Simulation summary

crystal & case & theory & remark & vertical charge transition level above the InAs VBM (charge -1 → -2) [eV] & structural relaxation energy after vertical charging, q = -1 to q = -2 [eV] & vertical charge transition level above the InAs VBM (charge -2 → -1) [eV] & structural relaxation energy after vertical charging, q = -2 to q = -1 [eV] & 1D configuration coordinate offset ΔQ, charge states -1/-2 [amu^½ Å] \\
\hline
In on As's site near the interface of HfO2 on In-terminated InAs(001) & 5.0 Å into the InAs from interface 2, the lower cation-terminated (001) face of InAs against HfO2, at a site bonded to 4 In & HSE & one site in one model; one charge is only metastable; this method missed its lab check & 1.05 & 0.27 & 0.55 & 0.24 & 3.8 \\